Calculations on Ba7Sr5 [C2/m, No. 12] with r2SCAN (remark: metallic, and in good metals electrons carry most of the heat) yield a Pugh's ratio B/G of 1.63, a longitudinal elastic wave velocity (vl) of 2.31 km s⁻¹, a transverse acoustic velocity of 1.34 km s⁻¹, a mean sound velocity vm of 1.49 km s⁻¹, a θ_Debye of 113 K and a theoretical minimum κL of 0.18 W m-1 K-1. With r2SCAN, we obtain for Au2CaGa5 [C2/m, No. 12] an avg. Bader charge (Ca) of 1.45 e, an avg. Bader charge (Au) of -1.17 e and an avg. Bader charge (Ga) of 0.18 e. Calculations on MgO6RuYb2 [R-3, No. 148] with r2SCAN yield a magnetic moment of 0.00 μ_B/atom. With r²SCAN+rVV10, we obtain for AlPTe4 [P-42c, No. 112] a calculated energy band gap of 0.65 eV. Calculations on InYZn [Imm2, No. 44] with r2SCAN yield a heat of formation of -0.55 eV per atom. With r²SCAN+rVV10, we obtain for Br2La2OS [Pmc2_1, No. 26] a valence band DOS mass of 3.8 m₀, a VB effective density of states at 300 K of 1.9e+20 cm⁻³ and an E(VB) − E(VB−1) of 0.05 eV. With r²SCAN+rVV10, we obtain for Sn2Se2S [Immm] a 450 nm reflectance of 41 %, a 550 nm reflectance of 43 %, a 633 nm reflectance of 42 % and a 650 nm reflectance of 42 %. With r2SCAN, we obtain for Ge4Hf2Zn [Cmcm, No. 63] a Re(ε) at 633 nm of 5.7 and an absorptive part ε2 of the complex permittivity for 633 nm light of 29. Calculations on Ca3InPt8 [R3m, No. 160] with r2SCAN yield a Fermi-level DOS projected onto Ca 3d orbitals (per eV per Ca atom) of 0.15, a Fermi-level DOS projected onto Pt 5d orbitals (per eV per Pt atom) of 0.42, a Fermi-level DOS projected onto In 5s orbitals (per eV per In atom) of 0.041 and a Fermi-level DOS projected onto In 5p orbitals (per eV per In atom) of 0.31. With r2SCAN, we obtain for CaS4Y3 [Pmmm, No. 47] a shortest Y–S bond length of 2.72 angstrom and a shortest Ca–S bond length of 2.77 angstrom. With r2SCAN, we obtain for AlCoMnSi [Pmmm, No. 47] a lightness in the CIE L*a*b* color space of 72, a CIELAB a* of 0.00, a b* coordinate in CIELAB colour space of 2 and a CIELAB chroma C* of 2. Calculations on Al5CaZn2 [Immm, No. 71] with r2SCAN yield a volume per atom of 18.3 Å³/atom. Calculations on Ru3RhAl4 [I4/mmm] with r2SCAN yield a mean Bader atomic volume of ruthenium of 21.7 Å3, a mean Bader atomic volume of rhodium of 21.1 Å3 and a mean Bader atomic volume of aluminum of 4.9 Å3. Calculations on K2TlAgBr4 [Cmcm] with r²SCAN+rVV10 yield a heat of formation of -1.30 eV per atom. With r2SCAN, we obtain for FeHfInIr [F-43m, No. 216] a mean Bader atomic volume of hafnium of 13.1 Å3, a mean Bader atomic volume of iron of 14.0 Å3, a mean Bader atomic volume of iridium of 23.0 Å3 and a mean Bader atomic volume of indium of 16.1 Å3. Calculations on Rh6TaZr5 [C2/m, No. 12] with r2SCAN yield a lightness in the CIE L*a*b* color space of 77, a CIELAB a* of 1, a b* coordinate in CIELAB colour space of 3 and a CIELAB chroma C* of 3. Calculations on CdF5Pu [C2/c, No. 15] with HSE06 yield a calculated energy band gap of 3.12 eV. Calculations on CoInRhZr [F-43m, No. 216] with r2SCAN yield a zirconium 4d occupation number per atom of 3.0, a zirconium 4d band centre (filled states only, Fermi level at zero) of -2.56 eV, a cobalt 3d occupation number per atom of 7.8, a cobalt 3d band centre (filled states only, Fermi level at zero) of -2.12 eV, a rhodium 4d occupation number per atom of 8.3 and a rhodium 4d band centre (filled states only, Fermi level at zero) of -2.73 eV. With r²SCAN+rVV10, we obtain for Rb3La3HfS8 [R-3m] a La quadrupolar coupling constant CQ (absolute value) of 47.6 MHz, a highest La NQR frequency of 10.2 MHz, an electric field gradient Vzz at Hf of 2.85 ×10²¹ V/m², a η of the EFG at Hf of 0.00, a Hf quadrupolar coupling constant CQ (absolute value) of 232 MHz and a highest Hf NQR frequency of 49.7 MHz. Calculations on PtRh2Zr [P4/mmm, No. 123] with r2SCAN yield a wavelength of the reflectance dip of 610 nm and a reflectance R(λ_dip) of 45 %. With HSE06, we obtain for Hg(PF6)Br [P1] a calculated energy band gap of 3.24 eV. With r²SCAN+rVV10, we obtain for K3Np2Te6Tl [C2/m, No. 12] a potassium 3p occupation number per atom of 6.0, a potassium 3p band centre (filled states only, Fermi level at zero) of -13.88 eV, a thallium 6s occupation number per atom of 1.8, a thallium 6s band centre (filled states only, Fermi level at zero) of -4.30 eV, a thallium 6p occupation number per atom of 1.3 and a neptunium 6d occupation number per atom of 2.2. Calculations on Fe3O16V5 [P2, No. 3] with HSE06 yield a calculated smallest valence-to-conduction band separation at the same k-point of 1.07 eV. Calculations on BaCeCs2O4 [P2/m, No. 10] with r²SCAN+SOC yield a spin-orbit-induced spin splitting in the valence band of 0.00 meV, a spin-splitting parameter α of the valence band of 0.00 eV Å, a spin splitting of the conduction band of 0.00 meV and a linear spin-splitting coefficient of the conduction band of 0.00 eV Å.